Computed values

Crystal; Space group; Functional; E_form [eV atom⁻¹]
Y3ZrCo6Al2; R3m; DFT (PBEsol); -0.33